Simulation summary

When FrAu3S2 (P-3m1) is calculated with r2SCAN+rVV10 shifted to the HSE06 gap, the ordinary refractive index at 589 nm is 2.69 and the index of refraction for c-polarized light (589 nm) is 2.39. When Ni₂CoBr₆ (C2/m) is calculated with r2SCAN+U+rVV10 shifted to the HSE06 gap, the index of refraction at 29° to the a-axis for a wavelength of 589 nm is 2.09, the refractive index at 589 nm at 45° to the c axis is 2.17 and the refractive index n along [010] at λ = 589 nm is 2.17. When LaBrCl2 (P21/m) is calculated with r2SCAN+rVV10 shifted to the HSE06 gap, the refractive index along the a axis at 589 nm is 1.94, the index of refraction at 589 nm for light polarized perpendicular to the ab-plane is 1.98 and the refractive index n along [010] at λ = 589 nm is 2.00. We ran r2SCAN+rVV10 shifted to the HSE06 gap on K3Nd(C2O4)3·3H2O (P-1) and found that its refractive index at 589 nm at 36° to the c axis is 1.53, its index of refraction at 42° to the a-axis for a wavelength of 589 nm is 1.58 and its index of refraction at 32° to the b-axis for a wavelength of 589 nm is 1.67. When HfZr₂Pd₄Sb₄ (I4̄2m) is calculated with r2SCAN shifted to the HSE06 gap, the ordinary refractive index at 589 nm is 5.28 and the index of refraction for c-polarized light (589 nm) is 5.81. When RaLuAgS₃ (C2/m) is calculated with r2SCAN shifted to the HSE06 gap, the refractive index at 589 nm normal to the bc plane is 2.53, the index of refraction for c-polarized light (589 nm) is 2.58 and the refractive index n along [010] at λ = 589 nm is 2.62. We ran r2SCAN shifted to the HSE06 gap on CsNa₂CrH₆ (Pnnm) and found that its refractive index along the a axis at 589 nm is 1.81, its refractive index n along [010] at λ = 589 nm is 1.81 and its index of refraction for c-polarized light (589 nm) is 1.80. When C₁₇H₁₄Cl₂O₄ (P1̄) is calculated with r2SCAN+rVV10 shifted to the HSE06 gap, the refractive index at 589 nm at 33° to the c axis is 1.68, the index of refraction at 27° to the a-axis for a wavelength of 589 nm is 1.76 and the index of refraction at 27° to the b-axis for a wavelength of 589 nm is 1.85. We ran r2SCAN+rVV10 shifted to the HSE06 gap on LaHI2 (R3m) and found that its ordinary refractive index at 589 nm is 2.33 and its index of refraction for c-polarized light (589 nm) is 2.31. When Dy2Cu(SO4)2(TeO3)2 (P-1) is calculated with r2SCAN shifted to the HSE06 gap, the refractive index at 589 nm at 34° to the c axis is 1.74, the index of refraction at 56° to the b-axis for a wavelength of 589 nm is 1.81 and the index of refraction at 8° to the a-axis for a wavelength of 589 nm is 1.83. When Na₂YReN₄ (I2₁2₁2₁) is calculated with r2SCAN shifted to the HSE06 gap, the refractive index along the a axis at 589 nm is 2.47, the refractive index n along [010] at λ = 589 nm is 2.56 and the index of refraction for c-polarized light (589 nm) is 2.66. We ran r2SCAN+rVV10 shifted to the HSE06 gap on C10H20N2O6 (P21/c) and found that its refractive index n along [010] at λ = 589 nm is 1.53, its index of refraction at 29° to the a-axis for a wavelength of 589 nm is 1.53 and its refractive index at 589 nm at 41° to the c axis is 1.61. We ran r2SCAN+rVV10 shifted to the HSE06 gap on C10H20O2Si (P-1) and found that its refractive index at 589 nm at 25° to the c axis is 1.61, its index of refraction at 32° to the a-axis for a wavelength of 589 nm is 1.62 and its index of refraction at 29° to the b-axis for a wavelength of 589 nm is 1.63. When V₂Se₉ (C2/c) is calculated with r2SCAN+rVV10 shifted to the HSE06 gap, the refractive index n along [010] at λ = 589 nm is 3.16, the refractive index at 589 nm nearly normal to the bc plane is 3.34 and the refractive index at 589 nm at 7° to the c axis is 4.40. When PuZnPO (R3̄m) is calculated with r2SCAN shifted to the HSE06 gap, the ordinary refractive index at 589 nm is 3.13 and the index of refraction for c-polarized light (589 nm) is 3.23. When CeFeI₆ (P3̄1m) is calculated with r2SCAN+U+rVV10 shifted to the HSE06 gap, the ordinary refractive index at 589 nm is 2.67 and the index of refraction for c-polarized light (589 nm) is 3.15. When Sr10N5Br4Cl (R-3m) is calculated with r2SCAN shifted to the HSE06 gap, the ordinary refractive index at 589 nm is 2.19 and the index of refraction for c-polarized light (589 nm) is 2.21. When CsBiFeCl6 (C2) is calculated with r2SCAN+U+rVV10 shifted to the HSE06 gap, the refractive index at 589 nm at 6° to the c axis is 1.81, the refractive index n along [010] at λ = 589 nm is 1.85 and the refractive index at 589 nm nearly normal to the bc plane is 1.85. We ran r2SCAN+rVV10 shifted to the HSE06 gap on Sn₃PoS₈ (R3̄m) and found that its ordinary refractive index at 589 nm is 3.31 and its index of refraction for c-polarized light (589 nm) is 2.88. We ran r2SCAN shifted to the HSE06 gap on AgZn(SO₄)₂ (C2/m) and found that its index of refraction at 7° to the b-axis for a wavelength of 589 nm is 1.50, its index of refraction at 13° to the a-axis for a wavelength of 589 nm is 2.28 and its refractive index at 589 nm at 17° to the c axis is 2.39. We ran r2SCAN+rVV10 shifted to the HSE06 gap on K₂HfSe₃ (C2/m) and found that its index of refraction at 589 nm for light polarized perpendicular to the ab-plane is 2.47, its refractive index n along [010] at λ = 589 nm is 2.62 and its refractive index along the a axis at 589 nm is 2.66. When ordered Cs₀.₅K₂.₅OI (Cmmm) is calculated with r2SCAN+rVV10 shifted to the HSE06 gap, the refractive index along the a axis at 589 nm is 1.81, the refractive index n along [010] at λ = 589 nm is 1.89 and the index of refraction for c-polarized light (589 nm) is 1.81. When CoSO₄ (cobaltous sulfate) (Pmn2₁) is calculated with r2SCAN+U shifted to the HSE06 gap, the refractive index along the a axis at 589 nm is 1.75, the refractive index n along [010] at λ = 589 nm is 1.76 and the index of refraction for c-polarized light (589 nm) is 1.77. We ran r2SCAN shifted to the HSE06 gap on PbAcO2F (P21/m) and found that its refractive index at 589 nm at 20° to the c axis is 1.94, its refractive index n along [010] at λ = 589 nm is 2.01 and its index of refraction at 42° to the a-axis for a wavelength of 589 nm is 2.01.